Task: estimate the DFT (r2SCAN) result for Cu3Pd4La2 [Cmce].
Answer: phonon-limited resistivity at 300 K along the best direction in r2SCAN, with any correction for spin-orbit coupling 38.57 μΩ cm

Task: estimate the hybrid DFT (HSE06) result for ordered InAs0.25P0.75 [Amm2].
Answer: calculated least direct gap 1.04 eV